First-principles data

When a surface Hf atom (bonded to 3 O and 4 F, and to I of the adsorbate; 1.9 Å below the adsorbate-free surface's top heavy atom) beside reacted HfI4 (split into HfI3 (on F) and I (on Hf)) on fluorinated ($\bar{1}$11) surface of monoclinic HfO$_{2}$ with 18.3 F atoms per nm² (surface coverage 0.76 nm⁻²) is calculated with r2SCAN ΔSCF on r2SCAN+rVV10 geometries (remark: its lab check passed, but had no case like this; the surface is metastable, as it has a lower form; other products may be lower; less sure, as electrons probably drifted into a level that the hole pulls down; less sure for a transition metal in a compound), the Hf 4f7/2 binding energy shift relative to the substrate peak is 0.37 eV and the final-state term of ΔE$_{B}$(Hf 4f7/2) relative to the substrate peak is -0.26 eV.